At the r2SCAN shifted to the HSE06 gap level, RbHoO2 (R-3m) shows a refractive index at 589 nm (E ⊥ c) of 1.87 and a refractive index at 589 nm for light polarized along c of 1.81.